Formula  Symmetry  System  Method  Remark  Result
Pt diffusion along the Σ5 (310)[001] symmetric tilt grain boundary in fcc Rh  -  -  GGA-PBEsol  the same calculation in r2SCAN missed its lab check  segregation energy relative to the most stable site in bulk Rh (negative = favourable) -0.19 eV
ruthenium aluminide (RuAl)  Pm$\bar{3}$m, cubic  random distribution of Zr on the Al sublattice, c = 11.8/100 per lattice site, or 24% relative to Al sites only  r2SCAN on PBEsol geometries  -  g(E$_{F}$), electronic density of states per atom at the Fermi level 0.72 states/(eV atom)
otherwise clean Si0.75Ge0.25(001)-2×1  -  band of the bend of SiH bonded to Ge and two Si (mixed with the bend of SiH bonded to three Si; 2 modes per cell) at the reacting site before the step H* + H* → H2(g) (at the two atoms of one dimer (Si-H and Si-H)), simulation cell of 2.4 nm²  r2SCAN+rVV10  -  intensity-weighted centroid of the harmonic frequencies 613 1/cm; harmonic wavenumber with deuterium substituted for hydrogen 457 1/cm
InGaZnO$_{4}$ in non-crystalline form  -  reaction Ga-O + NH3 → Ga-NH2 + H-O of one molecule with one Ga-O bond, at a 1.84 Å scissile bond chosen as representative, where the attacked gallium has 4 O ligands and the leaving oxygen binds 2 Ga and 1 Zn at 118° and 122° to the bond  r2SCAN+rVV10  not checked against measurements; a learned potential made the glass; other bonds change too; the search is unsure in glasses with a metal  energy of the pre-reaction complex relative to the gas-phase molecule and the bare glass 0.26 eV
TMS-functionalized α-cristobalite SiO$_{2}$(101) with 2.4 O-TMS and 2.4 OH per nm²  -  surface C atom (bonded to 3 H, and to C of the adsorbate; 0.1 Å below the adsorbate-free surface's top heavy atom) beside reacted COS (turned into C2H3OS (with CH3 from the slab, on Si)), at a coverage of 0.61/nm²  r2SCAN+rVV10  one of several forms of this termination; other products may be lower  carbon–hydrogen bond length 1.09 Å; C–C(adsorbate) bond length 1.49 Å
an extra Be atom in amorphous ZrB2  -  relaxed from the largest voids, mean over sites  RPBE on r2SCAN geometries  not checked against measurements; a learned potential made the glass  dissolution energy relative to bulk Be -0.32 eV
cassiterite (tin dioxide)  -  mercury substituting for tin, charge -1, spin 1/2, about C2h symmetry, nucleus: Sn with 6 O at 2.03 to 2.08 Å, 3.72 Å from the atom with the most spin, mean of 2 alike  HSE06 hybrid DFT  rough, as it's sensitive to the k-mesh; the isotropic part lacks core polarization  smallest-magnitude principal value of the ¹¹⁹Sn hyperfine tensor 43.4 MHz; intermediate-magnitude principal value of the ¹¹⁹Sn hyperfine tensor 52.2 MHz; principal ¹¹⁹Sn hyperfine coupling constant of largest magnitude 53.4 MHz
3C-silicon carbide  F$\bar{4}$3m, cubic  platinum substituting for silicon, global-minimum configuration found for each charge state  r2SCAN meta-GGA  not checked against measurements  P$_{min}$ (q = +1, E$_{F}$ at VBM), lowest principal value of the elastic dipole tensor P$_{ij}$ (P > 0 for expansion) 6.7 eV; middle of the three eigenvalues of the elastic dipole P, charge state q = +1, Fermi level pinned at the VBM, P > 0 for expansion 6.7 eV; highest elastic dipole principal value for the defect with charge +1, Fermi level at the top of the valence band (expansion positive) 12.8 eV
addition of one C$_{6}$H$_{8}$N$_{3}$O$_{2}$⁻ ligand to [Cu(H$_{2}$O)$_{4}$]⁺ in water to form neutral [Cu(C$_{6}$H$_{8}$N$_{3}$O$_{2}$)(H$_{2}$O)] with loss of 3 H$_{2}$O  -  ligand, in any protonation state: L-histidinate  PBE0-D3(BJ)/SMD//B3LYP-D4 with no outer waters  the same calculation in ωB97M-V/SMD missed its lab check; the method's mean absolute error on like measurements is 10.0 log units  decadic logarithm of the complexation constant at 25 °C 15.6
diamond (carbon)  -  magnesium on a lattice site neighboring a hydrogen interstitial, charge +1, spin 1, about C3v symmetry, nucleus: Mg with 1 H at 1.58 Å and 10 C at 1.82 to 2.59 Å, part of the defect, 1.82 Å from the atom with the most spin  DD-PBE0 on HSE06 geometries  the isotropic part lacks core polarization  isotropic hyperfine constant a(²⁵Mg) 14.2 MHz; anisotropic ²⁵Mg hyperfine coupling constant b (A∥ = a + 2b) 3.19 MHz
the gas-phase protolysis Ti(CH3O)3Cl + CH3OH → Ti(CH3O)4 + HCl  -  -  ωB97X-D3(BJ)  -  internuclear separation of the reacting Ti–Cl bond in the first reactant 2.24 Å; Mayer bond order of the first reactant's reacting titanium–chlorine bond 0.97; Hirshfeld charge q_Ti in reactant 1 0.60 e; reacting H-O bond distance in reactant 2 0.96 Å; H–O Mayer bond order in the second reactant (reacting bond) 0.98
one nitrogen atom introduced into the amorphous Ru$_{37}$Ta$_{37}$N$_{26}$ structure  -  in one cell, at the highest saddle of the easiest endless path, with nearby atoms Ta 2.00, Ru 2.08, Ru 2.08, Ta 2.32, Ta 2.35 Å away  r2SCAN meta-GGA  a learned potential made the glass; no mode is imaginary here, as the unstable one also moves the host  lowest of the three N vibrational frequencies with host atoms fixed 169 1/cm; frequency of the second-lowest of the three nitrogen vibrational modes with the host held fixed 469 1/cm; N vib. freq. (highest of 3, fixed host) 604 1/cm
α-Al2O3  R-3c  W on Al's site, net spin 2 μB at charge -1 and 1 μB at charge -2  HISS + one-dimensional multiphonon theory with HSE06 coupling  one charge is never the lowest (negative U); a lower state was found; such values missed their lab check badly, and real capture can be far faster  direct multiphonon electron capture cross-section at 300 K, charge state -1 6.3e-20 cm²
(2×1)-reconstructed Ge(100) surface with each dimer atom capped by a single H  -  band of the rock of CH3 bonded to N (mixed with the rock of CH3 bonded to C; rock of CH2 bonded to C and N; the higher in wavenumber of 2 such; one mode per cell) at the reacting site after the step Ge-H* + Hf(NEtMe)4 → Ge-NEtMe* + HfH(NEtMe)3, simulation cell of 1.3 nm²  GGA-PBEsol  not checked against measurements; the product may have lower forms; rough, from few k-points  sum of the two in-plane components of the infrared intensity per cell 46 km/mol
clean anatase TiO$_{2}$(001)  -  etch step CH3F(g) → CH3 (on 1 O) + F (on 1 Ti), with the surface's Ti-O parted (CH3F breaking its C-F bond), cell area 1.28 nm²  RPBE//r2SCAN+rVV10  not checked against measurements; a higher saddle may lie on the way; the saddle covers only a later part of the step; the surface is metastable, as it has a lower form  activation energy E$_{a}$, referenced to the adsorbed state 1.27 eV; transition-state energy relative to the separated reactants 1.06 eV
monoclinic zirconia  P2$_{1}$/c, monoclinic  carbon substituting for oxygen neighboring magnesium substituting for zirconium, charge 0, spin 1, on the O site with 3 Zr at a mean 2.09 Å, about C1 symmetry, nucleus: Zr with 6 O at 2.04 to 2.32 Å and 1 C at 2.52 Å, 2.52 Å from the atom with the most spin  HSE06 hybrid DFT  the isotropic part is numerically unsure by about 3 MHz; the isotropic part lacks core polarization  ⁹¹Zr principal hyperfine coupling constant of smallest magnitude -25.2 MHz; ⁹¹Zr principal hyperfine coupling constant of intermediate magnitude -25.5 MHz; largest-magnitude principal value of the ⁹¹Zr hyperfine tensor -40.7 MHz
cubic boron nitride  -  iron substituting for boron, charge -1, spin 2, about D2d symmetry, nucleus: Fe with 4 N at 1.84 Å, part of the defect and with the most spin  r2SCAN on HSE06 geometries  transition-metal guests' couplings missed their lab check; the orbital term is left out, and may be large  A$_{iso}$(⁵⁷Fe) -7.38 MHz; ⁵⁷Fe dipolar hyperfine parameter A$_{dip}$ (A∥ = A$_{iso}$ + 2A_dip) 5.22 MHz
isolated Ni adatom on a 1T-PtSe$_{2}$ monolayer  -  -  transition-state theory on HSE06//r2SCAN+rVV10 with r2SCAN+rVV10's prefactor  the same calculation in r2SCAN+rVV10 missed its lab check on barriers; only a scale, as the barrier is under 3 kT  adatom hop rate per path along the easy diffusion direction at 250 °C 4.3e+11 s⁻¹; adatom hop rate per path along the easy diffusion direction at 400 °C 7.5e+11 s⁻¹
otherwise clean Si(001)-2×1  -  reaction AlCl2* → AlCl* + Cl* (decomposition of an adsorbed fragment; the group's Cl moves to a surface Si atom that is three or more bonds from its site) at neighbouring atoms of two dimers in one row (Si-AlCl2 and Si-Cl), 2.36 nm² cell  RPBE//r2SCAN+rVV10  not checked against measurements; the surface rearranged as it relaxed  energy of reaction -0.02 eV; reaction energy (to the product, at the best site found) -0.15 eV
cleavage of the Si–O bond by aqueous HF$_{2}$⁻ in the SiF$_{3}$-OSiH$_{3}$ cluster model of SiO$_{2}$  -  no further explicit waters, etchant at 1 mol/L, associative path  PBE0-D3(BJ)/SMD//B3LYP-D4  this method missed its lab check; the change with temperature is unreliable; with so few waters the barrier may be far off  log10 of the per-bond transition state theory rate in s⁻¹ at 80 °C in 1 M etchant 3.6
gallium antimonide (GaSb)  F$\bar{4}$3m, cubic  lattice Sb atom given an initial recoil energy, 144-atom cell, T = 0 K, struck atom bound to 4 Ga atoms, initial momentum tilted about 3° from [100] and 52° from the direction of a bonding partner, Ga atom 4.7 Å forward along the recoil axis at a lateral offset of 2.0 Å  r2SCAN molecular dynamics  not checked against measurements; the atoms were still rearranging at a trajectory's end; from the kinematics of one head-on collision with a free atom  threshold Xe ion energy for any lasting displacement damage 12.5 eV; knock-on threshold E$_{th}$ (incident electron energy, any stable defect) 474 keV
wurtzite AlN  P63mc  Ag on Al's site, charge 0, spin 1, about C1 symmetry, nucleus: Al with 4 N at 1.87 to 1.89 Å, 1.87 Å from the atom with the most spin, the lower in axial coupling's size of 2 such  PBEsol on HSE06 geometries  -  ²⁷Al quadrupolar coupling constant -2.72 MHz; Voronoi spin population of the atom 0.002 electrons
V/GaSe monolayer with one upper-face Se monovacancy (one V atom, no substrate)  -  -  HSE06+rVV10 on r2SCAN+rVV10 geometries  not checked against measurements; a trap on the path costs more to leave; from below, a trap on the path costs more to leave; assumes that the spin changes freely; leaving the opening costs more  penetration barrier from above, relative to the landing site 1.96 eV; E$_{b}$(bottom→top) through the sheet, referenced to the landing site 1.08 eV
single W adatom on Ta(110) with Cr in a quarter of its top layer  -  -  RPBE  the same calculation in r2SCAN+rVV10 missed its lab check on metal adatoms; the added element's arrangement is assumed  energy of adsorption from the free atom (negative for stable adsorption) -6.522 eV